Relaxed structures from a DFT study of the reaction In-O + HCl → In-Cl + H-O of one molecule with one In-O bond in amorphous InGaZnO4

They can include metastable forms, forms that only their symmetry keeps from distorting, and reference structures, such as a clean host or a free molecule. Many lattices were held, and may come from another functional. Learned potentials proposed many of the starting structures, and made any amorphous part.

A cell of the film with the gas or its products, at a minimum along the reaction's path (1 Cl, 15 Ga, 1 H, 15 In, 60 O and 15 Zn atoms), relaxed in r2SCAN+rVV10:
107
Lattice="10.9419 -0.1545 -0.3054 -0.1543 10.8275 0.1585 -0.3011 0.157 10.7519" pbc="T T T"
Zn 6.929 0.835 -0.141
O 7.39 9.798 -0.026
In 5.34 5.465 0.05
O 1.858 9.386 0.245
O 0.318 3.453 0.546
Zn 5.558 8.641 0.583
O 2.052 5.701 0.748
In 10.141 1.324 0.808
O 8.75 7.369 0.866
Ga 2.848 10.779 0.969
O 2.94 1.9 1.176
O 4.342 7.072 1.188
O 4.551 10.233 1.283
O 6.324 1.771 1.397
Ga 4.723 2.711 1.426
O 9.081 3.113 1.547
Ga 8.352 9.116 1.481
O 9.769 10.268 1.661
O 4.954 4.496 2.137
Cl 0.625 7.719 2.174
O 6.689 8.936 2.377
In 3.236 5.782 2.489
Ga 9.156 6.631 2.548
In 0.092 4.065 2.554
Zn 7.751 2.424 2.709
In 5.804 -0.017 2.791
O 2.019 10.54 2.803
O 7.404 6.21 3.019
O 0.204 1.935 3.117
In 2.374 1.795 3.194
O 4.499 1.711 3.317
O 2.105 4.123 3.357
O 10.17 5.367 3.377
O 9.23 8.302 3.388
O 7.678 0.591 3.455
Ga 6.062 5.011 3.601
In 0.04 9.806 3.552
Ga 6.616 7.776 3.804
Zn 2.958 9.202 3.949
H 1.727 7.137 3.984
O 2.702 7.19 4.001
O 6.927 3.498 4.078
O 5.22 6.59 4.162
O 4.806 9.457 4.429
In 10.74 1.826 4.924
In 5.46 2.371 5.055
O 4.504 4.241 5.116
O 9.787 10.517 5.053
O 2.037 1.888 5.244
Ga 8.164 0.431 5.262
Zn 10.211 5.573 5.322
Zn 9.357 8.582 5.346
O 1.435 9.463 5.269
O 8.783 2.221 5.387
In 2.423 4.028 5.545
O 7.416 8.143 5.478
O 6.255 0.537 5.745
Zn 4.061 6.716 5.66
O 0.275 4.051 5.867
O 8.337 5.333 6.014
O 10.473 7.284 6.27
Ga 4.928 9.791 6.27
Ga 8.184 3.573 6.476
O 2.371 5.952 6.464
In 1.824 0.257 6.585
Ga 7.359 6.742 6.698
O 3.746 8.265 6.823
O 3.886 0.2 6.944
O 6.471 3.061 6.981
In 1.596 7.915 6.955
Zn 5.128 4.477 7.098
O 5.643 6.302 7.188
O 8.328 0.227 7.312
O 0.276 1.534 7.309
O 3.488 3.544 7.514
Zn 6.638 1.186 7.623
Zn 0.189 3.487 7.728
O 5.964 9.182 7.731
O 9.249 3.328 8.011
O 1.343 9.647 8.181
Zn 9.639 1.28 8.322
Zn 2.634 5.212 8.302
O 8.157 7.293 8.284
Zn 10.145 7.317 8.378
Ga 4.906 7.723 8.436
In 7.76 9.418 8.793
Ga 3.847 10.652 8.936
Zn 4.031 2.517 9.037
O 1.028 6.884 9.034
O 5.434 1.057 9.063
O 1.295 4.079 9.131
O 3.781 6.376 9.23
O 9.789 9.098 9.176
O 2.797 0.961 9.623
O 3.97 8.986 9.61
Ga 0.403 10.169 9.716
O 9.627 5.658 9.884
O 8.371 1.688 9.98
O 6.108 7.457 10.02
O 0.081 1.071 10.118
In 8.625 3.762 10.105
Ga 7.845 6.633 10.094
Zn 1.515 2.501 10.31
O 6.991 4.989 10.264
Ga 0.483 5.322 10.306
O 4.293 3.682 10.494
In 2.445 7.683 10.511

A cell of the film after the reaction (1 Cl, 15 Ga, 1 H, 15 In, 60 O and 15 Zn atoms), relaxed in r2SCAN+rVV10:
107
Lattice="10.9419 -0.1545 -0.3054 -0.1543 10.8275 0.1585 -0.3011 0.157 10.7519" pbc="T T T"
Zn 6.92 0.839 -0.147
O 7.374 9.802 -0.053
In 5.34 5.461 0.049
O 1.839 9.374 0.251
O 0.308 3.446 0.536
Zn 5.536 8.628 0.599
In 10.133 1.314 0.8
O 2.007 5.715 0.758
O 8.791 7.394 0.833
Ga 2.833 10.772 0.972
O 2.93 1.895 1.179
O 4.324 7.055 1.191
O 4.532 10.217 1.301
O 6.317 1.76 1.396
Ga 4.718 2.706 1.441
Ga 8.334 9.122 1.437
O 9.073 3.099 1.54
O 9.749 10.262 1.664
O 4.963 4.503 2.143
Cl 0.64 7.73 2.237
O 6.695 8.933 2.372
In 0.083 4.045 2.546
In 3.218 5.743 2.465
Ga 9.221 6.643 2.508
Zn 7.745 2.413 2.706
In 5.793 -0.026 2.803
O 1.99 10.54 2.801
O 7.453 6.19 2.924
O 0.192 1.921 3.117
In 2.366 1.786 3.196
O 4.494 1.73 3.308
O 2.095 4.106 3.351
O 10.189 5.36 3.369
O 9.198 8.282 3.414
O 7.669 0.585 3.46
Ga 6.105 5.035 3.576
In 0.01 9.822 3.566
Ga 6.778 7.759 3.793
Zn 2.934 9.203 3.939
O 2.78 7.167 3.993
O 6.928 3.505 4.066
H 1.811 7.082 4.061
O 5.37 6.614 4.239
O 4.751 9.516 4.44
In 10.735 1.829 4.927
In 5.455 2.392 5.045
O 4.489 4.258 5.114
O 9.782 10.523 5.053
O 2.028 1.884 5.244
Ga 8.15 0.436 5.266
Zn 10.211 5.573 5.312
O 1.419 9.448 5.271
O 8.777 2.227 5.381
Zn 9.397 8.59 5.382
In 2.421 4.026 5.546
O 7.459 8.173 5.509
Zn 4.095 6.729 5.643
O 6.241 0.558 5.748
O 0.275 4.05 5.87
O 8.332 5.342 5.997
O 10.488 7.269 6.282
Ga 4.912 9.804 6.272
Ga 8.182 3.583 6.47
O 2.383 5.956 6.451
In 1.818 0.251 6.581
Ga 7.354 6.747 6.697
O 3.747 8.263 6.828
O 3.874 0.206 6.955
O 6.467 3.078 6.975
In 1.606 7.908 6.964
Zn 5.118 4.488 7.093
O 5.65 6.305 7.219
O 8.314 0.239 7.303
O 0.27 1.528 7.311
O 3.486 3.543 7.517
Zn 6.621 1.203 7.62
Zn 0.188 3.482 7.729
O 5.951 9.193 7.734
O 9.246 3.332 8.004
O 1.352 9.644 8.184
Zn 9.632 1.279 8.319
Zn 2.63 5.216 8.293
O 8.15 7.294 8.289
Zn 10.139 7.315 8.381
Ga 4.902 7.725 8.443
In 7.757 9.422 8.772
Ga 3.842 10.651 8.942
Zn 4.016 2.52 9.045
O 1.023 6.878 9.032
O 5.422 1.067 9.064
O 1.297 4.075 9.129
O 9.787 9.112 9.144
O 3.771 6.376 9.235
O 2.787 0.951 9.635
O 3.964 8.985 9.619
Ga 0.403 10.17 9.71
O 9.619 5.653 9.879
O 8.364 1.685 9.97
O 6.099 7.454 10.036
O 0.074 1.068 10.117
In 8.619 3.758 10.1
Ga 7.838 6.633 10.092
Zn 1.51 2.498 10.314
O 6.99 4.987 10.267
Ga 0.471 5.315 10.295
O 4.274 3.682 10.51
In 2.436 7.679 10.51

A cell of the film after the reaction (1 Cl, 15 Ga, 1 H, 15 In, 60 O and 15 Zn atoms), relaxed in r2SCAN+rVV10:
107
Lattice="10.7623 0.0658 0.0979 0.0632 10.8061 0.1781 0.0955 0.1814 10.9394" pbc="T T T"
In 1.561 4.75 0.195
Ga 6.193 9.421 0.227
In 9.934 2.028 0.282
O 7.631 8.319 0.394
O 2.852 10.706 0.356
O 3.542 2.48 0.538
O 8.591 0.373 0.709
O 6.402 2.338 0.871
In 4.056 6.538 0.879
O 0.182 6.361 1.043
O 0.096 9.006 0.981
Ga 4.149 0.839 1.095
Ga 9.497 5.228 1.18
O 10.657 3.734 1.38
O 6.025 5.596 1.573
O 5.603 10.532 1.566
O 2.889 4.96 1.824
O 0.036 1.039 1.936
In 1.516 10.345 1.949
Zn 7.254 7.279 1.968
H 3.449 8.736 2.16
O 2.523 8.449 2.251
Zn 3.347 3.039 2.538
O 8.803 6.247 2.628
O 3.122 0.958 2.671
Ga 6.806 2.415 2.66
O 8.345 3.455 2.72
Zn 10.509 7.601 2.723
In 9.063 10.722 2.901
Cl 5.054 7.644 3.057
O 7.619 9.034 3.169
Zn 5.348 5.152 3.29
In 10.631 2.731 3.447
O 5.218 3.052 3.385
Zn 6.068 10.177 3.441
O 7.247 0.907 3.635
Zn 2.058 5.199 3.655
O 1.828 3.229 3.918
Ga 8.428 4.94 3.913
O 10.04 9.092 4.008
O 0.994 6.741 4.14
Zn 2.346 8.228 4.253
O 1.597 10.095 4.287
Ga 3.098 0.273 4.373
O 9.84 1.051 4.493
O 3.836 5.102 4.454
O 10.025 4.4 4.629
O 4.621 10.004 4.614
O 6.799 5.008 4.778
Ga 8.227 8.624 4.896
Zn 5.419 3.518 5.312
O 8.907 6.912 5.342
Zn 8.003 1.175 5.526
Ga 10.737 10.307 5.46
O 6.542 8.095 5.68
Zn 2.347 2.881 5.827
Ga 10.701 6.848 5.785
O 3.437 7.92 5.797
O 3.143 1.127 5.92
Zn 3.938 6.013 6.039
O 8.759 9.957 6.15
Ga 5.025 9.059 6.181
O 6.557 2.365 6.454
Zn 9.883 4 6.492
In 7.194 6.274 6.492
O 0.575 8.28 6.616
O 4.057 3.423 6.732
O 8.999 2.272 6.9
O 6.069 10.496 6.892
O 0.884 3.123 7.103
O 0.571 10.771 7.057
In 4.818 1.342 7.196
O 10.675 5.72 7.222
O 5.34 6.006 7.397
O 8.217 4.828 7.645
O 2.654 5.766 7.609
In 2.461 7.82 7.712
Ga 7.613 3.07 7.973
In 7.677 9.788 8.022
O 4.354 8.771 8.06
In 10.483 1.547 8.159
Ga 1.262 4.623 8.154
O 7.605 7.625 8.339
Ga 10.856 9.369 8.297
In 4.374 4.418 8.533
O 3.751 1 8.89
In 9.298 6.147 8.999
In 5.633 7.394 9.04
O 9.459 10.399 9.046
O 6.127 3.282 9.114
O 1.726 9.123 9.211
O 2.555 3.794 9.429
O 8.741 2.443 9.527
O 10.295 7.915 9.526
O 0.161 4.874 9.625
Zn 3.556 9.924 9.632
O 6.621 10.659 9.691
O 0.805 1.59 9.848
Ga 2.627 1.941 10.002
O 5.032 5.684 10.11
Zn 7.27 1.4 10.414
O 2.477 6.851 10.487
Ga 0.949 7.906 10.71
O 4.854 8.489 10.73
O 8.373 5.393 10.763
In 6.537 4.406 10.943
Zn 9.294 9.613 10.903

A cell of the film after the gas was taken out (15 Ga, 15 In, 60 O and 15 Zn atoms), relaxed in r2SCAN+rVV10:
105
Lattice="10.7623 0.0658 0.0979 0.0632 10.8061 0.1781 0.0955 0.1814 10.9394" pbc="T T T"
In 6.315 4.414 0.157
In 1.497 4.724 0.157
In 9.988 1.946 0.276
O 7.614 8.446 0.313
O 2.792 10.664 0.394
O 3.512 2.429 0.523
O 8.556 0.424 0.741
O 6.335 2.489 0.899
O 0.084 6.225 0.975
In 3.805 6.804 1.015
O 0.06 8.915 0.983
Ga 4.074 0.785 1.123
Ga 9.345 5.103 1.316
O 10.593 3.628 1.43
O 5.665 10.647 1.516
O 2.829 4.907 1.755
O 5.793 6.172 1.759
O 0.151 0.888 1.916
Zn 7.301 7.453 1.927
In 1.609 10.046 2.018
O 2.694 8.178 2.21
Zn 3.393 3.063 2.496
O 8.073 3.919 2.504
Ga 6.791 2.584 2.667
O 8.808 6.404 2.652
Zn 10.568 7.531 2.701
O 3.25 1.01 2.766
In 9.098 10.715 2.906
O 7.54 9.075 3.166
In 0.064 2.533 3.34
O 5.211 3.285 3.417
Zn 5.382 5.356 3.436
Zn 6.066 10.312 3.415
Zn 2.001 5.199 3.548
O 7.27 1.065 3.624
O 1.929 3.267 3.957
Ga 8.44 5.126 3.982
O 9.994 9.056 3.997
O 0.934 6.696 4.116
Zn 2.781 7.883 4.086
O 3.731 5.904 4.181
O 1.675 9.982 4.245
Ga 3.169 0.136 4.378
O 9.903 0.98 4.48
O 9.936 4.207 4.522
O 4.619 9.748 4.458
O 6.794 4.987 4.865
Ga 8.2 8.568 4.869
O 8.886 6.819 5.326
Zn 5.568 3.397 5.358
Ga 10.827 10.168 5.42
Zn 8.097 1.122 5.533
O 6.501 7.949 5.537
Zn 2.418 2.806 5.846
Ga 10.711 6.844 5.772
O 3.372 1.131 5.854
O 3.411 7.916 5.886
Zn 3.846 5.819 6.062
Ga 5.018 8.919 6.131
O 8.72 9.906 6.137
Zn 9.89 3.976 6.42
O 4.045 3.734 6.522
O 6.516 2.261 6.608
In 7.146 6.263 6.578
O 0.512 8.299 6.574
O 6.079 10.35 6.788
O 8.975 2.288 6.878
O 0.904 3.074 7.042
O 0.571 10.761 7.012
O 10.655 5.668 7.173
In 4.899 1.129 7.307
O 5.279 6.03 7.468
O 2.592 5.768 7.636
O 8.207 4.812 7.666
In 2.453 7.817 7.742
In 7.67 9.757 8.027
In 10.474 1.535 8.109
Ga 7.621 3.067 8.052
Ga 1.235 4.58 8.113
O 4.34 8.791 8.102
Ga 10.829 9.36 8.264
O 7.532 7.622 8.354
In 4.376 4.409 8.562
O 3.683 0.96 8.887
In 9.268 6.076 9.044
O 9.454 10.396 9.03
In 5.56 7.395 9.119
O 6.13 3.363 9.188
O 1.659 9.119 9.202
O 2.547 3.754 9.38
O 10.248 7.865 9.447
O 8.752 2.417 9.525
O 6.595 10.808 9.606
O 10.87 4.804 9.681
Zn 3.476 9.88 9.679
O 0.798 1.541 9.79
Ga 2.596 1.926 10.008
O 4.906 5.727 10.236
O 2.388 6.843 10.423
Zn 7.205 1.535 10.459
Ga 0.834 7.82 10.674
O 4.828 8.592 10.742
O 8.277 5.458 10.827
Zn 9.3 9.69 10.903
Ga 6.265 9.718 11.081

A cell of the film after the reaction (1 Cl, 15 Ga, 1 H, 15 In, 60 O and 15 Zn atoms), relaxed in r2SCAN+rVV10:
107
Lattice="10.7623 0.0658 0.0979 0.0632 10.8061 0.1781 0.0955 0.1814 10.9394" pbc="T T T"
In 9.82 1.92 0.209
In 1.506 4.447 0.307
O 8.624 0.131 0.535
O 2.813 10.445 0.649
O 2.233 2.297 0.675
O 7.618 2.563 0.701
Cl 4.848 3.079 0.701
O 5.506 0.194 1.086
Ga 3.74 1.03 1.103
O 0.162 6.077 1.093
O 10.741 8.824 1.087
H 5.939 5.874 1.23
In 3.602 6.813 1.21
O 10.417 3.56 1.436
Ga 9.306 5.149 1.449
O 0.046 0.832 1.849
O 2.795 4.919 1.925
Zn 7.409 7.641 1.924
O 5.71 6.447 1.993
In 1.412 9.953 2.036
Ga 6.912 2.799 2.446
O 2.322 8.027 2.354
O 7.923 4.329 2.592
O 8.852 6.633 2.745
Zn 3.524 3.256 2.826
Zn 10.726 7.485 2.76
In 9.055 10.735 2.786
O 3.574 1.289 2.915
O 7.508 9.243 3.13
Zn 6.017 10.589 3.148
In 0.17 2.521 3.2
O 7.319 1.219 3.388
O 5.416 3.413 3.474
Zn 1.966 5.218 3.706
Zn 5.537 5.426 3.682
O 10.041 9.114 3.987
O 1.927 3.271 4.111
Ga 8.505 5.32 4.108
O 3.778 6.001 4.19
Zn 2.667 7.929 4.221
O 4.643 9.768 4.175
O 1.711 10.157 4.221
O 10.071 4.336 4.304
O 0.948 6.703 4.326
Ga 3.264 0.214 4.377
O 9.913 1.07 4.409
Ga 8.235 8.588 4.778
O 6.928 4.942 5.098
Zn 8.081 1.163 5.336
O 6.537 7.818 5.301
Ga 10.809 10.309 5.325
Zn 5.633 3.239 5.383
O 8.912 6.871 5.438
Ga 5.115 8.889 5.759
O 3.531 1.071 5.95
O 3.463 8.091 5.936
Zn 2.555 2.729 5.961
Ga 10.713 6.824 5.956
O 8.634 9.985 6.015
Zn 10.256 3.854 6.106
Zn 3.827 5.824 6.059
O 6.547 1.952 6.481
O 4.132 3.812 6.466
O 9.005 2.486 6.597
In 7.104 6.302 6.7
O 0.606 8.182 6.775
O 5.952 10.15 6.769
O 0.532 10.728 6.955
O 0.979 3.013 7.064
O 10.459 5.497 7.217
O 2.443 5.799 7.487
O 5.161 6.195 7.503
In 4.96 0.916 7.581
Ga 7.587 2.961 7.772
In 2.574 7.827 7.836
In 7.635 9.703 7.909
In 10.296 1.495 7.96
Ga 1.23 4.557 8.14
O 7.809 4.827 8.148
O 7.531 7.638 8.329
Ga 10.857 9.341 8.304
In 4.436 4.469 8.532
O 4.279 8.822 8.454
O 5.968 2.99 8.86
O 9.379 10.311 8.902
O 3.578 0.928 9.078
In 9.338 6.032 9.074
O 8.638 2.275 9.232
O 2.628 3.767 9.271
In 5.611 7.448 9.299
O 1.594 9.039 9.322
O 6.433 10.727 9.464
O 0.567 1.44 9.641
O 0.15 4.653 9.637
O 10.182 7.842 9.572
Ga 2.298 1.983 9.823
Zn 3.346 9.826 9.883
O 5.347 5.614 10.225
In 6.99 4.249 10.3
Zn 7.293 1.241 10.39
O 2.404 6.655 10.476
Ga 0.837 7.652 10.735
Zn 9.244 9.407 10.775
O 8.347 5.672 10.91
O 4.715 8.49 11.017
O 7.467 8.615 11.13
Ga 6.039 9.773 11.086

A cell of the film after the reaction (1 Cl, 15 Ga, 1 H, 15 In, 60 O and 15 Zn atoms), relaxed in r2SCAN+rVV10:
107
Lattice="10.7623 0.0658 0.0979 0.0632 10.8061 0.1781 0.0955 0.1814 10.9394" pbc="T T T"
In 9.913 2.118 0.179
In 1.658 4.862 0.312
O 7.939 8.647 0.303
O 3.477 2.107 0.408
O 3.061 9.897 0.576
O 8.51 0.607 0.675
O 6.359 2.801 0.738
In 6.503 4.952 0.942
O 0.108 9.041 0.898
In 3.612 7.737 1.032
Ga 4.007 0.502 1.051
O 0.272 6.321 1.067
Cl 4.001 5.159 1.263
Ga 9.506 5.324 1.384
O 5.772 10.741 1.43
O 10.029 3.595 1.545
O 0.166 0.946 1.815
Zn 7.676 7.698 1.917
O 1.779 3.844 2.193
O 6.086 6.684 2.162
In 1.513 10.099 2.156
Zn 3.425 2.836 2.35
Ga 6.647 2.544 2.531
O 2.235 8.064 2.494
O 7.557 4.163 2.61
O 3.05 0.819 2.651
O 8.978 6.445 2.809
Zn 0.097 7.402 2.794
In 9.166 10.802 2.818
In 0.18 2.617 3.189
O 7.698 9.234 3.201
Zn 6.198 10.451 3.349
O 5.025 2.796 3.413
O 7.396 1.14 3.464
Zn 2.069 4.878 3.881
Zn 5.556 6.315 3.922
Ga 8.317 5.116 4.029
O 10.136 9.035 3.967
O 3.705 5.897 4.25
O 4.689 9.737 4.191
Ga 3.252 0.124 4.37
O 9.995 0.976 4.393
O 9.736 4.075 4.413
O 0.962 6.451 4.38
Zn 2.539 7.786 4.37
O 1.741 9.973 4.387
O 1.51 3.204 4.76
Ga 8.353 8.537 4.819
O 6.702 5.002 5.024
Zn 5.532 3.298 5.204
O 6.468 7.787 5.232
Zn 8.266 1.287 5.355
Ga 10.838 10.212 5.395
O 8.885 6.818 5.472
Ga 5.116 8.93 5.826
O 3.7 1.01 5.859
Ga 10.686 6.662 5.99
O 3.514 8.054 5.976
Zn 10.571 3.653 6.072
Zn 3.756 5.666 6.126
O 8.761 9.883 6.093
Zn 2.579 2.494 6.218
O 6.717 2.134 6.293
O 4.145 3.694 6.561
O 0.556 8.176 6.605
In 7.118 6.28 6.655
O 9.212 2.388 6.762
O 6.03 10.143 6.829
O 0.587 10.724 6.995
O 10.452 5.342 7.262
O 2.324 5.851 7.436
In 5.174 1.084 7.462
O 1.142 2.928 7.454
O 5.133 6.108 7.488
Ga 7.738 2.993 7.801
In 2.498 7.849 7.808
In 7.724 9.745 7.977
O 7.769 4.853 8.084
In 10.486 1.466 8.157
Ga 1.244 4.607 8.241
Ga 10.78 9.276 8.18
O 7.501 7.67 8.279
In 4.663 4.251 8.543
O 4.183 8.846 8.485
O 3.495 1.088 8.708
O 6.033 2.679 8.732
O 9.483 10.383 8.968
In 9.292 5.935 9.11
In 5.561 7.456 9.098
O 1.52 9.182 9.199
H 6.73 5.188 9.302
O 10.31 7.712 9.332
O 8.783 2.415 9.36
O 2.772 4.032 9.468
Zn 3.182 10.137 9.527
O 6.607 10.832 9.506
Ga 2.553 2.188 9.813
O 0.222 4.701 9.797
O 0.84 1.522 9.886
O 5.924 5.431 9.87
Zn 7.073 1.769 10.325
O 2.452 7.01 10.471
Ga 0.787 7.908 10.625
O 5.386 8.337 10.944
Zn 9.488 10.015 10.894
O 8.394 5.758 10.989
Ga 6.521 9.798 11.048

A cell of the film with the gas or its products, at a minimum along the reaction's path (1 Cl, 15 Ga, 1 H, 15 In, 60 O and 15 Zn atoms), relaxed in r2SCAN+rVV10:
107
Lattice="10.7623 0.0658 0.0979 0.0632 10.8061 0.1781 0.0955 0.1814 10.9394" pbc="T T T"
In 1.716 4.576 0.146
In 9.726 2.006 0.224
O 4.869 8.316 0.32
O 7.516 8.534 0.258
O 2.717 10.72 0.287
O 3.235 2.481 0.564
In 6.695 4.444 0.577
O 8.421 0.329 0.724
Ga 6.09 9.7 0.666
O 0.156 8.894 0.865
Ga 4.1 0.825 1.018
O 5.869 2.563 1.044
O 0.437 6.257 0.976
Ga 9.653 5.317 1.177
In 3.785 6.859 1.309
O 10.527 3.669 1.429
O 2.947 4.932 1.817
O 5.865 6.142 1.875
O 10.754 0.983 1.96
Zn 7.389 7.411 1.951
In 1.585 10.159 1.952
O 5.57 10.759 2.06
O 2.381 8.102 2.303
O 7.792 3.84 2.439
Zn 3.35 2.982 2.515
O 3.017 0.929 2.641
O 8.931 6.326 2.607
Zn 0.172 7.56 2.554
Ga 6.583 2.415 2.73
In 9.022 10.733 2.905
O 7.43 8.977 3.183
In 10.787 2.577 3.395
O 5.077 3.23 3.54
Zn 2.025 5.248 3.533
Zn 5.278 5.285 3.486
O 7.311 1.026 3.699
O 9.966 9.031 3.844
Zn 6.077 10.284 3.83
O 1.866 3.33 3.873
Ga 8.366 5.044 3.874
O 3.708 6.099 4.224
O 0.908 6.628 4.202
O 1.635 9.896 4.206
Ga 3.109 0.111 4.284
Zn 2.621 7.988 4.301
O 4.388 9.504 4.301
O 9.974 0.932 4.549
O 9.702 3.982 4.552
O 6.739 5.029 4.833
Ga 8.296 8.449 4.75
O 8.783 6.706 5.283
Zn 5.745 3.362 5.379
Ga 10.811 10.032 5.377
Zn 8.303 1.151 5.643
O 3.46 1.254 5.597
Zn 2.561 2.932 5.671
O 6.485 8.029 5.746
Ga 10.613 6.724 5.793
Ga 4.8 8.91 6.021
O 8.572 9.89 5.984
Zn 3.751 5.777 6.072
O 3.249 8.024 6.272
O 6.835 2.2 6.417
O 4.193 3.678 6.534
Zn 9.862 3.8 6.455
O 10.846 8.382 6.481
In 7.033 6.148 6.633
O 5.645 10.457 6.592
O 1.077 3.13 6.898
O 0.871 10.569 6.875
In 4.812 1.414 7.248
O 10.558 5.523 7.16
O 9.27 2.145 7.333
In 7.165 9.263 7.429
O 2.486 5.769 7.536
O 5.123 6.104 7.494
O 8.083 4.695 7.723
In 0.445 1.359 7.849
Ga 0.514 9.051 8.049
Ga 7.674 2.914 8.111
Ga 1.272 4.551 8.117
O 7.732 7.431 8.336
In 3.333 7.449 8.381
O 3.158 1.018 8.498
In 4.542 4.409 8.62
O 5.039 8.717 8.578
O 5.813 2.738 8.739
Cl 7.532 0.196 8.8
H 9.442 10.613 8.771
In 9.366 6.033 8.956
O 2.05 8.955 9.156
O 10.267 10.394 9.247
O 2.663 3.78 9.316
O 10.536 7.752 9.352
O 0.206 4.766 9.631
Zn 3.777 10.087 9.62
O 0.68 1.901 9.82
In 6.245 7.443 9.868
Ga 2.523 1.893 10.012
O 8.163 2.953 10.058
O 5.462 5.532 10.193
O 5.267 0.372 10.361
Zn 6.571 1.811 10.415
O 2.693 6.736 10.417
Ga 1.081 7.808 10.599
O 8.408 5.834 10.88
Zn 9.379 9.683 10.942

A cell of the film after the reaction (1 Cl, 15 Ga, 1 H, 15 In, 60 O and 15 Zn atoms), relaxed in r2SCAN+rVV10:
107
Lattice="10.7623 0.0658 0.0979 0.0632 10.8061 0.1781 0.0955 0.1814 10.9394" pbc="T T T"
In 1.719 4.556 0.146
O 7.454 8.476 0.208
O 2.724 10.787 0.241
In 9.754 2.01 0.264
O 3.188 2.548 0.537
In 6.738 4.307 0.494
Ga 5.994 9.585 0.584
O 8.412 0.347 0.702
Ga 4.182 0.917 0.941
O 0.185 8.932 0.893
O 5.829 2.37 1.013
O 0.43 6.299 1.017
Ga 9.662 5.342 1.18
In 3.757 6.839 1.309
O 10.535 3.694 1.439
O 2.898 4.938 1.847
O 5.821 6.122 1.828
O 10.771 0.985 1.948
Zn 7.365 7.35 1.882
In 1.654 10.193 1.965
O 5.44 10.57 1.994
O 2.43 8.142 2.347
O 7.731 3.777 2.401
Zn 3.296 2.986 2.523
O 3.074 0.945 2.614
O 8.88 6.29 2.608
Zn 0.241 7.609 2.58
Ga 6.525 2.371 2.724
In 9.021 10.708 2.874
O 7.445 8.929 3.128
In 10.785 2.578 3.392
Zn 5.258 5.287 3.446
O 5.044 3.233 3.508
O 7.247 0.958 3.65
Zn 2.013 5.257 3.585
Zn 6.053 10.185 3.748
Ga 8.313 5.01 3.838
O 9.981 9.032 3.833
O 1.849 3.327 3.915
O 3.713 6.102 4.232
O 0.912 6.654 4.239
O 1.625 9.973 4.236
Ga 3.135 0.145 4.283
Zn 2.679 8.027 4.344
O 4.404 9.536 4.42
O 9.921 0.964 4.514
O 9.662 3.974 4.513
Ga 8.289 8.429 4.707
O 6.708 5.032 4.818
O 8.775 6.716 5.29
Zn 5.683 3.363 5.351
Ga 10.76 10.056 5.383
Zn 8.229 1.172 5.572
O 3.503 1.277 5.606
Zn 2.53 2.905 5.731
Ga 10.608 6.756 5.825
O 6.489 8.074 5.77
O 8.597 9.91 5.893
Zn 3.734 5.766 6.075
Ga 4.814 8.96 6.181
O 3.241 8.069 6.279
O 6.809 2.239 6.385
Zn 9.858 3.841 6.401
O 10.835 8.408 6.534
O 4.175 3.702 6.551
In 6.997 6.178 6.606
O 5.735 10.497 6.686
O 1.026 3.147 6.911
O 0.682 10.639 6.927
O 10.448 5.537 7.178
In 4.836 1.413 7.28
O 9.198 2.264 7.315
O 2.319 5.849 7.381
In 7.29 9.314 7.417
O 5.077 6.11 7.538
O 7.936 4.766 7.825
In 0.261 1.434 7.905
Ga 7.625 2.963 8.108
Ga 1.245 4.585 8.11
Ga 0.464 9.135 8.094
O 7.699 7.457 8.316
In 3.251 7.409 8.352
O 3.154 1.025 8.484
O 4.954 8.71 8.47
In 4.608 4.356 8.624
O 5.849 2.662 8.781
In 9.317 6.093 8.97
Cl 8.042 10.917 8.982
O 2.018 8.916 9.154
O 2.684 3.849 9.253
O 10.354 7.937 9.449
O 0.236 4.938 9.635
Zn 3.768 10.077 9.582
O 10.681 10.577 9.6
O 0.689 2.151 9.813
In 6.152 7.382 9.756
Ga 2.531 1.95 9.959
O 8.163 2.987 10.122
H 0.725 10.518 10.052
O 5.484 5.453 10.196
O 5.339 0.32 10.253
O 2.645 6.712 10.408
Zn 6.811 1.578 10.464
Ga 1.037 7.801 10.611
O 8.405 5.824 10.895
Zn 9.335 9.603 10.864
O 4.857 8.429 11.111
